Computed values

crystal	case	theory	remark	C_Q(¹⁷O) [MHz]
InGaZnO₄ (amorphous)	O atom (bonded to 2 In and 1 Ga; to 2 In and 2 Ga without the defect; 2.08 Å from the defect) at interstitial H (charge -1; as a hydroxyl; nearest metals Ga at 2.5 Å, Ga at 2.7 Å, In at 2.7 Å, Zn at 2.7 Å and Ga at 2.8 Å)	HSE06 on r²SCAN geometries	such values missed their lab check; a learned potential made the glass; it may ionize in a larger cell; metals trap two of the electrons, and in HSE06 such forms are almost never as stable as charge +1; includes a lasting rearrangement of the glass	-4.50